With PBEsol, we obtain for As substituting for S (site 2 of 2) in a sheet of ZrS2I2 (1 in 12) a substitution energy of 1.53 eV.

With PBEsol, we obtain for Mn substituting for Ta in TaSi2 (P3112) (1 in 9) a substitution energy of 1.13 eV.

With r²SCAN, we obtain for an Al substitutional on Zn (site 1 of 2) in magnesium zinc telluride MgZn$_4$Te$_5$ (I$\bar{4}$m2) (1 in 12) a substitution energy of 1.54 eV.

Calculations on a F substitutional on O (site 2 of 4) in silicon(IV) oxide (Pmma) (1 in 24) with r²SCAN+D4 (remark: doubtful: the cell's symmetry or starting geometry may have kept it from a lower structure) yield a substitution energy of 3.56 eV.

With PET-OMat-S (machine-learned potential), we obtain for Ir substituting for Rh (next to 12 Rh) in Rh3Pd (P4/mmm) (1 in 24) a substitution energy of -0.17 eV.

With SOGGA, we obtain for Al substituting for Fe (next to 8 Fe) in Fe9PtNi2 (P4/mmm) (1 in 18) (remark: doubtful: it includes the strain energy of another functional's geometry) a substitution energy of -0.94 eV.

With PBEsol, we obtain for Be substituting for Ga in Ga2S2Te (I41md) (1 in 16) a substitution energy of 0.61 eV.

Calculations on a Li substitutional on Mg (next to 8 Mg and 6 Zn) in Mg-Zn compound Mg$_4$Zn$_3$ (R$\bar{3}$) (1 in 16) with PET-OMat-S (machine-learned potential) yield a substitution energy of -0.49 eV.

Calculations on a Be substitutional on Sn in manganese distannide (I4/mcm) (1 in 16) with r²SCAN (remark: doubtful) yield a substitution energy of 0.96 eV.

Calculations on Ni substituting for Mn in CsMnF4 (P4/n) (1 in 4) with r²SCAN+rVV10 yield a substitution energy of 3.10 eV.

Calculations on a Sn substitutional on Mo in double perovskite Ba$_2$YMoO$_6$ (1 in 4) with PET-OMAD-S (machine-learned potential) yield a substitution energy of 0.69 eV.

Calculations on a Hf substitutional on In (site 1 of 2) in indium gallium aluminum phosphide In$_2$GaAl$_3$P$_6$ (P3m1) (1 in 6) with r²SCAN yield a substitution energy of 0.15 eV.